Simulation summary

compound & symmetry & system & functional & result \\
\hline
ordered PtGe0.25Si0.75 & Cmc21 & (001) in-plane biaxial strain of -1% & r2SCAN & N(E) within ~0.4 eV of E_F 0.238 states/eV per atom; strain energy per atom 2.785 meV atom⁻¹; mean in-plane stress (negative in compression) -2.812 GPa \\
Ti2TaVSi8 & C222 & - & PBE & enthalpy of formation -0.51 eV/atom \\
AgO2Sb & P4mm & - & HSE06@PBE & calculated E_gap 1.69 eV \\
AlBi2O6Sc & R3 & - & PBE & volume 13.6 Å³ per atom \\